When LiNbO3-type ZnSnO3 (space group R3c) is calculated with r2SCAN meta-GGA, the largest principal value of the r2SCAN BTE lattice thermal conductivity tensor at 300 K is 8.82 W/m·K. We ran Boltzmann equation in the hybrid HSE06 on ordered In$_{0.5}$Al$_{0.5}$As (space group R3m) and found that its HSE06 coherence fraction κ$_C$/(κ$_P$ + κ$_C$) at 300 K is 0.21 %, its κ$_L$ anisotropy (max/min) at 300 K from the HSE06 phonon BTE is 1.32, its HSE06 Boltzmann-transport lattice thermal conductivity κ$_l$ along the poorest-conducting direction at 300 K is 21.78 W/m·K, its mode-averaged phonon linewidth normalized by frequency at 300 K with the HSE06 hybrid functional is 0.5 % and its average lattice thermal conductivity at 300 K from the Boltzmann transport equation (HSE06) is 26.41 W/m·K. When MoTe2O7 (space group P21/c) is calculated with r²SCAN+rVV10, the B$_0$ is 38 GPa. We ran r²SCAN, intrinsic part, bands filled at 300 K on Li3Zn (space group Fm-3m) and found that its unconventional spin Hall conductivity (r²SCAN, spin polarisation along the spin flow) is 0 ħ/e S/cm and its intrinsic spin Hall conductivity calculated with r²SCAN is 9 ħ/e S/cm. We ran r²SCAN+rVV10 on the (100) surface of rock-salt TiN (space group Fm-3m) and found that its work function φ is 2.81 eV. Experiment gives TiN (Fm-3m) a work function of 4.7 eV. When Nb$_6$GaC$_4$ (space group Cmcm) is calculated with r2SCAN meta-GGA, the magnetic moment is 0.00 μB/atom. We ran anisotropic Eliashberg theory in r²SCAN on YB$_2$C$_2$ (space group P4/mbm) and found that its anisotropic Eliashberg Tc with the r2SCAN functional (incl. SOC correction, if any) is 2.8 K. When Sc$_2$TlP (space group R-3m) is calculated with Boltzmann equation in r²SCAN (remark: without scattering by electrons; metallic, and in good metals electrons carry most of the heat; the lattice part leaves out scattering by electrons, so may be too high), the ratio of maximum to minimum directional lattice thermal conductivity at 300 K from the Boltzmann transport equation with the r2SCAN functional is 1.23, the r2SCAN BTE phonon thermal conductivity κ$_{ph}$ in the direction of poorest heat conduction at 300 K is 3.75 W/m·K and the average κ$_L$ (r2SCAN, 300 K) is 4.04 W/m·K. When Pb$_3$SnTe$_4$ (space group P4/mmm) is calculated with HSE06 hybrid DFT (remark: without spin-orbit coupling), the calculated bandgap is 0.67 eV. We ran ensemble Monte Carlo (on r²SCAN's valleys corrected by HSE06) on Mg$_2$Ga$_2$Te$_5$ (space group P-3m1) and found that its relative decrease in electron velocity between the peak-velocity field and twice that field is 15 %, its peak drift velocity v$_p$ of electrons is 1.07 10⁷ cm/s, its electric field to reach 90% of the maximum electron drift velocity is 12 kV/cm, its Monte Carlo electron mobility along the field is 1000 cm2/V·s, its average electron energy at 100 kV/cm is 0.439 eV and its mean electron velocity over the first 50 nm of travel (E = 100 kV/cm) is 2.21 10⁷ cm/s. We ran r2SCAN meta-GGA on YZrNi2 (space group P21/m) and found that its average volume per atom is 18.2 Å³ per atom. We ran r²SCAN, of the electrons alone, at long wavelengths on AgV$_3$O$_8$ (space group P2$_1$/m) and found that its n is 2.475. We ran r2SCAN meta-GGA on the PrThCo$_4$(012) surface (space group Pmmm) and found that its surface energy γ is 1.35 J/m^2. When Ba$_8$CuIn$_2$ (space group C2/m) is calculated with r²SCAN+rVV10, the magnetic moment is 0.00 μB/atom. When Mg$_{16}$Al$_{12}$Sn (space group I-43m) is calculated with Ziman's formula (on r²SCAN's electron-phonon coupling, with PBEsol's spin-orbit correction), the relative increase in electron-phonon resistivity with temperature at 300 K in r²SCAN (spin-orbit correction included, if any) is 0.370 % per K. When Hf4TiN4 (space group I4/m) is calculated with r2SCAN meta-GGA (remark: the magnetic order is undecided), the magnetic moment is 0.04 μB/atom. We ran r²SCAN+rVV10 on Rb5CuI4 (space group I4/mmm) and found that its magnetic moment is 0.00 μB/atom. We ran HSE06 hybrid DFT on Sr$_5$Ta$_4$O$_{15}$ (space group P-3m1) and found that its average volume per atom is 13.3 Å³ per atom. We ran r2SCAN meta-GGA on the (20-1) surface of Er3Co2Ge4 (space group C2/m) and found that its surface energy γ is 1.32 J/m^2. We ran Boltzmann equation in r²SCAN, with Cu's mass set to 107.9 on CuGa2AsS2 (space group I-4m2) (temperature: 300, mass of: Cu, mass: 107.9) and found that its orientation-averaged phonon thermal conductivity at 300 K from the Boltzmann transport equation using r²SCAN and a modified mass for one element is 7.53 W/m·K, its maximum directional κ$_L$ at 300 K from the r2SCAN phonon Boltzmann transport equation with one element's mass modified is 8.77 W/m·K, its lattice thermal conductivity along the least conductive direction at 300 K (BTE, r2SCAN, one element's atomic mass modified) is 5.04 W/m·K, its ratio of maximum to minimum directional lattice thermal conductivity at 300 K from the Boltzmann transport equation with r2SCAN and an altered atomic mass for one element is 1.74, its isotopically pure average lattice thermal conductivity at 300 K (r2SCAN, BTE, one element's mass changed) is 7.61 W/m·K and its mean relative phonon linewidth at 300 K (BTE, r2SCAN, one element's mass changed) is 1.55 %. We ran r2SCAN meta-GGA on the (0001) surface of MgAuIn (space group P-62m) and found that its surface energy γ is 0.76 J/m^2. We ran r2SCAN meta-GGA on LuGaO$_3$ (space group P6$_3$cm) and found that its enthalpy of formation is -2.99 eV/atom. We ran r2SCAN meta-GGA on Y2Ru3Ge5 (space group Ibam) and found that its calculated bandgap is 0.00 eV. We ran r2SCAN meta-GGA on the Sc$_5$ZrN$_4$(001) surface (space group C2/m) and found that its surface energy γ is 1.81 J/m^2.